Calculated properties

| compound | case | functional | remark | magnitude of the difference between its faces' vacuum levels [eV] |
|---|---|---|---|---|
| a free-standing (010) film of 6 cation layers cut from monoclinic (P21/c) HfO2 | with 2 NH3 taken up on each face per 26 Å² cell | PBEsol on r2SCAN+rVV10 geometries | not checked against measurements; sensitive to the arrangement of H | 0.01 |